With r2SCAN ΔSCF on r2SCAN+rVV10 geometries, we obtain for a surface Ir atom (bonded to 9 Ir, and to C of the adsorbate; 0.2 Å above the adsorbate-free surface's top heavy atom) beside reacted HCHO (split into CHO (on Ir) and H (on Ir)) on bare Ir(111) (coverage 0.98 per nm²) (remark: other products may be lower) a core-level Ir 4f7/2 binding energy (from the Fermi level, calibrated to one measured line) of 60.69 eV, a core-level Ir 4f7/2 binding-energy shift (relative to the substrate's own line) of -0.12 eV, an initial-state part of the Ir 4f7/2 shift (relative to the substrate's own line) of -0.36 eV and a final-state (screening) part of the Ir 4f7/2 shift (relative to the substrate's own line) of 0.24 eV.